Computed values

Formula; Symmetry; System; Method; Remark; Result
gallium(III) nitride; P6₃mc, #186; ordered alloy with In substituting for 1 of 2 Ga atoms, wurtzite structure, neutral GaInN2 cell of symmetry P3m1, In fills whole (0001) planes, in tension along [0001], other stresses relaxed; DFT-r2SCAN; -; "lateral strain normal to both the tensile axis and [2-1-10] at 1% elongation -0.3 %; lateral strain normal to both the tensile axis and [2-1-10] at 2.5% elongation -0.6 %; lateral strain normal to both the tensile axis and [2-1-10] at 5% elongation -1.1 %; lateral strain normal to both the tensile axis and [2-1-10] at 7.5% elongation -1.5 %; lateral strain normal to both the tensile axis and [2-1-10] at 10% elongation -1.8 %; lateral strain normal to both the tensile axis and [2-1-10] at 12.5% elongation -1.9 %"
gallium(III) arsenide; F-43m, #216; under a constant hydrostatic pressure of 8 GPa, in tension along [100], other stresses relaxed, stress and strain counted from the hydrostatic state; DFT-r2SCAN; -; "ε_trans along [010] at ε_axial = +1% -0.4 %; ε_trans along [010] at ε_axial = +2.5% -0.9 %; ε_trans along [010] at ε_axial = +5% -1.7 %; ε_trans along [010] at ε_axial = +7.5% -2.4 %; ε_trans along [010] at ε_axial = +10% -3.1 %; ε_trans along [010] at ε_axial = +12.5% -3.7 %"
molybdenum; Im-3m, #229; in compression along [111], other stresses relaxed; DFT-r2SCAN; -; "transverse strain ε_[1-10] under an applied compressive strain of 0.8% 0.3 %; transverse strain ε_[1-10] under an applied compressive strain of 2% 0.7 %; transverse strain ε_[1-10] under an applied compressive strain of 4% 1.3 %; transverse strain ε_[1-10] under an applied compressive strain of 6% 2.0 %; transverse strain ε_[1-10] under an applied compressive strain of 8% 2.7 %; transverse strain ε_[1-10] under an applied compressive strain of 10% 3.5 %"
silicon; Fd-3m, #227; ordered alloy with Ti substituting for 1 of 16 Si atoms, neutral Si15Ti cell of symmetry F-43m, in tension along [111], other stresses relaxed; DFT-r2SCAN; -; "ε_trans along [1-10] at ε_axial = +15% -2.8 %; ε_trans along [1-10] at ε_axial = +17.5% -3.1 %; ε_trans along [1-10] at ε_axial = +18.4% -3.3 %; ε_trans along [1-10] at ε_axial = +20% -3.5 %; ε_trans along [1-10] at ε_axial = +22.5% -3.5 %"
aluminum nitride; P6₃mc, #186; wurtzite structure, under a constant hydrostatic pressure of 8 GPa, in tension along [2-1-10], other stresses relaxed, stress and strain counted from the hydrostatic state; DFT-r2SCAN; -; "ε_trans along [0001] at ε_axial = +1% -0.2 %; ε_trans along [0001] at ε_axial = +2.5% -0.6 %; ε_trans along [0001] at ε_axial = +5% -1.3 %; ε_trans along [0001] at ε_axial = +7.5% -2.0 %; ε_trans along [0001] at ε_axial = +10% -2.9 %; ε_trans along [0001] at ε_axial = +12.5% -4.1 %"
indium(III) phosphide; F-43m, #216; ordered alloy with Sc substituting for 1 of 8 In atoms, neutral In7ScP8 cell of symmetry F-43m, in tension along [111], other stresses relaxed; DFT-r2SCAN; -; "ε_trans along [1-10] at ε_axial = +1% -0.3 %; ε_trans along [1-10] at ε_axial = +2.5% -0.6 %; ε_trans along [1-10] at ε_axial = +5% -1.2 %; ε_trans along [1-10] at ε_axial = +7.5% -1.7 %; ε_trans along [1-10] at ε_axial = +10% -2.1 %; ε_trans along [1-10] at ε_axial = +12.5% -2.4 %"
Ir; Fm-3m; in compression along [110], other stresses relaxed; DFT-r2SCAN; past the first instability in r2SCAN; "ε_trans (⊥ load, ⊥ [001]) at ε_axial = −12% 1.3 %; ε_trans (⊥ load, ⊥ [001]) at ε_axial = −14% 1.6 %; ε_trans (⊥ load, ⊥ [001]) at ε_axial = −16% 1.6 %; ε_trans (⊥ load, ⊥ [001]) at ε_axial = −17.4% 1.6 %; ε_trans (⊥ load, ⊥ [001]) at ε_axial = −18% 1.9 %; ε_trans (⊥ load, ⊥ [001]) at ε_axial = −18.5% 2.2 %"
titanium disilicide; Fddd, #70; C54 structure, axes b < a < c, in tension along [001], other stresses relaxed; DFT-r2SCAN; -; "lateral strain normal to both the tensile axis and [100] at 1% elongation -0.2 %; lateral strain normal to both the tensile axis and [100] at 2.5% elongation -0.6 %; lateral strain normal to both the tensile axis and [100] at 5% elongation -1.1 %; lateral strain normal to both the tensile axis and [100] at 7.5% elongation -1.5 %"
SiO2; P3121; α-quartz structure, in tension along [0001], other stresses relaxed; DFT-r2SCAN; -; "ε_trans along [2-1-10] at ε_axial = +42.5% -10.6 %; ε_trans along [2-1-10] at ε_axial = +45% -11.0 %"
aluminum; Fm-3m, #225; in tension along [100], other stresses relaxed; DFT-r2SCAN; past the first instability in r2SCAN; "ε_trans along [010] at ε_axial = +20% -3.6 %; ε_trans along [010] at ε_axial = +22.5% -3.7 %; ε_trans along [010] at ε_axial = +25% -3.9 %; ε_trans along [010] at ε_axial = +27.5% -4.0 %; ε_trans along [010] at ε_axial = +30% -4.2 %; ε_trans along [010] at ε_axial = +32.5% -4.3 %"
indium(III) antimonide; F-43m, #216; in tension along [100], other stresses relaxed; DFT-r2SCAN; -; "lateral strain normal to both the tensile axis and [010] at 1% elongation -0.3 %; lateral strain normal to both the tensile axis and [010] at 2.5% elongation -0.8 %; lateral strain normal to both the tensile axis and [010] at 5% elongation -1.6 %; lateral strain normal to both the tensile axis and [010] at 7.5% elongation -2.3 %; lateral strain normal to both the tensile axis and [010] at 10% elongation -3.0 %; lateral strain normal to both the tensile axis and [010] at 12.5% elongation -3.5 %"
copper; Fm-3m, #225; under a constant hydrostatic pressure of 8 GPa, in tension along [100], other stresses relaxed, stress and strain counted from the hydrostatic state; DFT-r2SCAN; past the first instability in r2SCAN; "lateral strain normal to both the tensile axis and [010] at 40% elongation -7.0 %; lateral strain normal to both the tensile axis and [010] at 42.5% elongation -7.1 %; lateral strain normal to both the tensile axis and [010] at 45% elongation -7.2 %; lateral strain normal to both the tensile axis and [010] at 47.5% elongation -7.4 %"